Compound; Symmetry; Case; Theory; Remark; Result
Y2NiZn7; P-4m2; neutral Zn interstitial, 30-atom cell; AM05; -; D(E) averaged from about 0.4 eV below to about 0.4 eV above E_F 0.553 states/eV per atom
Ca2PdAl3 (10-10); P63/mmc; 14.5 Å film; HSE03; doubtful; D(E) averaged from about 0.2 eV below to about 0.2 eV above E_F 0.330 states/eV per atom
Y2S2Se; Immm; -; HSE06; -; E_f -2.30 eV/atom
ilmenite-type zinc metastannate; R-3; tin-site cadmium, 7.14% Cd; GW (G₀W₀@r2SCAN); -; calculated energy gap between occupied and unoccupied states 1.663 eV
Ag2Cu7 (11-20); R-3; 9.1 Å film; PBEsol; doubtful; D(E) averaged from about 0.2 eV below to about 0.2 eV above E_F 0.337 states/eV per atom
MgY2Rh4P3; C222; Sb substituting for P (8-fold site), 1 in 9; SevenNet-l3i5 (machine-learned potential); -; substitution energy E_sub 0.24 eV
Pt2Te3; C2/m; -; r2SCAN+SOC; -; D(E) averaged from about 0.4 eV below to about 0.4 eV above E_F 0.329 states/eV per atom
GaAl2P2Sb (010); Cm; 4.0 Å film; PBEsol; -; surface energy per unit area 0.62 J/m2